PBE predicts that Co3Tc3BP2 [#189] has an energy of formation of -0.43 eV/atom.
r2SCAN predicts that BiCaK [#216] has an energy of formation of -0.74 eV/atom.
r2SCAN gives KIrIn2 [Cmcm] an energy of formation of -0.14 eV/atom.
r2SCAN+rVV10 predicts that ThPbBr6 [#148] has an energy of formation of -1.58 eV/atom.
r2SCAN gives K2NaBP2 [C2/m] an energy of formation of -0.54 eV/atom.
r2SCAN+rVV10 gives NaAsSe2 [#9] an energy of formation of -0.64 eV/atom.
r2SCAN+U predicts that Fe2O3 [Cm] has an energy of formation of -1.61 eV/atom. Experimentally, Fe2O3 (R-3c) has a formation enthalpy of -825.5 kJ/mol, or -1.711 eV/atom (298 K).
r2SCAN predicts that ordered K0.5Na0.5Si [#15] has an energy of formation of -0.11 eV/atom.